First-principles data

hexagonal zinc sulfide, rhenium substitutional on zinc (Re(Zn)), 1 out of 24
functional: DFT-LDA
total spin magnetic moment of the cell: 0.942 μ_B
maximum local spin moment: 0.469 μ_B

CaSb (P63/mmc)
functional: GGA-PBEsol
V/N: 31.5 Å³ per atom

Pt₄Co₃WMo (#8)
functional: PET-OMat-S (machine-learned potential)
v_t (polycrystal): 2.561 km s⁻¹
Debye temperature (elastic): 353.9 K

BiLaRb₂Se₄ (#10), neutral antisite bismuth on the lanthanum sublattice (Bi(La)), 32-atom supercell, referenced to the pure elements
functional: MACE-MPA-0 (machine-learned potential)
formation energy: 4.12 eV

(101̄0)-oriented AlIn₂La₆ surface (#189), 14.6 Å thin film
functional: HSE
N(E) within ~0.2 eV of E_F: 1.082 states/eV per atom

(0001)-oriented Zn₆RuCa₂ surface (#164), 11.6 Å thin film
functional: HSE
work function Φ: 3.66 eV

Ni₃Co₂Rh₂Ir (#69)
functional: MACE-MPA-0 (machine-learned potential)
V/N: 12.5 Å³ per atom

Ni₂PdCo₂ (#166)
functional: GGA-PBEsol
N(E) within ~0.2 eV of E_F: 1.198 states/eV per atom
degree of spin polarisation around E_F: -70.58 %
polycrystalline shear modulus in the Voigt-Reuss-Hill approximation: 101.1 GPa
VRH-averaged elastic modulus E: 263.8 GPa
C11: 392.7 GPa
C12: 154.7 GPa

VNbCSn (P-6m2), (11-20) surface, 6.3 Å film
functional: HSE12
N(E) within ~0.2 eV of E_F: 0.433 states/eV per atom

AuTi₃C (#221), boron substitutional on carbon (B(C)), 1 out of 8
functional: HISS
N(E) within ~0.4 eV of E_F: 0.253 states/eV per atom

K2MgCl2I2 (I4/mmm), neutral H interstitial, 35-atom cell
functional: TASK
remark: doubtful: differences from other cells or methods may come from unequal k-meshes, smearings or other settings
maximum local spin moment: 0.367 μ_B

Cd3ZnSe3Te (Cm), (010) surface, 4.3 Å film
functional: GGA-PBEsol
surface energy σ: 0.25 J/m^2

Ag₃CuSb₄ (#8)
functional: PET-OMat-S (machine-learned potential)
largest normal-mode wavenumber at the simulation cell's Brillouin-zone center: 175.0 cm⁻¹

BeO (P42/mnm), Si substituting for Be, 1 in 16
functional: r²SCAN
median optical transition energy: 13.48 eV

(101)-oriented Cu₄Au₅Mg surface (#123), 12.4 Å thin film
functional: GGA-PBEsol
N(E) within ~0.2 eV of E_F: 0.331 states/eV per atom

Ba₃Ge₂Si₂ (#71), neutral silicon-site vacancy (V(Si)), 35-atom supercell, referenced to the pure elements
functional: HSE
remark: doubtful: it includes the strain energy of another functional's geometry
formation energy: 0.44 eV

(010)-oriented ZrKSe₂F surface (#11), 3.8 Å thin film
functional: r2SCAN+SOC
electron affinity χ: 3.80 eV

(110)-oriented CuAg₉ surface (#47), 6.9 Å thin film
functional: r²SCAN
remark: doubtful
N(E) within ~0.2 eV of E_F: 0.237 states/eV per atom

TiPdAu2 (Pmmn), (100) surface, 9.4 Å film
functional: r²SCAN
mean nearest-neighbor separation: 2.677 Å
z_max − z_min of the slab's atomic positions: 7.234 Å
shortest interatomic distance: 2.607 Å

AgGaTe2 (R3m)
functional: r2SCAN-L
N(E) within ~0.4 eV of E_F: 0.258 states/eV per atom

MgWO₄ (magnesium tungstate) (#88)
functional: GGA-PBEsol
remark: doubtful: the cell is unstable against strain in DFT
C11: 143.7 GPa
C12: 94.75 GPa
C13: 79.79 GPa
C33: 138.4 GPa
C44: 3.85 GPa

Pb₃Zr₅Se (#193)
functional: GGA-PBEsol
N(E) within ~0.4 eV of E_F: 0.520 states/eV per atom

Ta₂LuLaO₈ (#3), tungsten substitutional on tantalum (W(Ta)) (site 2 of 2), 1 out of 4
functional: r²SCAN
cell length a: 5.189 Å
b-axis lattice constant: 5.604 Å
c-axis length: 5.349 Å
average distance from the dopant site to its 6 nearest neighbors: 2.018 Å
relative change in volume per atom: -0.486 %

W₂S₃Te (#12), nanosheet, layer count 1
functional: r2SCAN+SOC
harmonic mean of the directional hole effective masses: 0.387 m₀

MgZn3SeTe3 (Pmm2), neutral Te vacancy (next to 4 Zn), 32-atom cell, from the pure elements
functional: GGA-PBEsol
formation energy: 3.15 eV

BiSnCu (#216), neutral copper-site vacancy (V(Cu)), 24-atom supercell, referenced to the pure elements
functional: PET-OMAD-S (machine-learned potential)
formation energy: -0.18 eV

Sc5Ru4Pt (P4/mmm), (101) surface, 6.2 Å film
functional: HSEsol
remark: doubtful: it includes the strain energy of another functional's geometry
surface energy σ: 2.45 J/m^2

(010)-oriented Ga₅P₃As₂ surface (#44), 9.8 Å thin film
functional: DFT-LDA
electron affinity χ: 4.33 eV

CoRu₃WSi₅ (#99), copper substitutional on ruthenium (Cu(Ru)) (next to 1 Co, 4 Ru, 8 Si and 1 W), 1 out of 12
functional: HISS
N(E) within ~0.4 eV of E_F: 0.299 states/eV per atom

Mg3Y3Zn2Al (P-62m)
functional: r2SCAN+SOC
N(E) within ~0.2 eV of E_F: 0.496 states/eV per atom

HfCs₂Br₅I (#107)
functional: vdW-DF-cx
remark: doubtful
CBM effective mass: 1.34 m₀

ScNaRb₂Br₆ (#87), neutral interstitial hydrogen (Hᵢ), 30-atom simulation cell
functional: r²SCAN
remark: doubtful
maximum local spin moment: 0.739 μ_B